First-principles data

Mn₂DyGe₂ (No. 139)
functional: HSE06
calculated band gap: 0.00 eV

IrPtNi3Al5 (P4mm), (110) surface, 4.1 Å film
functional: HSE06
remark: doubtful: it includes the strain energy of another functional's geometry
surface energy γ: 1.82 J m⁻²